Simulation summary

Na₂TeI₆ (R3̄) by r2SCAN+rVV10 → magnetic moment per atom 0.00 Bohr magnetons per atom
sodium manganese dioxide (NaMnO₂) (C2/c) by r2SCAN → magnetic moment per atom 0.00 Bohr magnetons per atom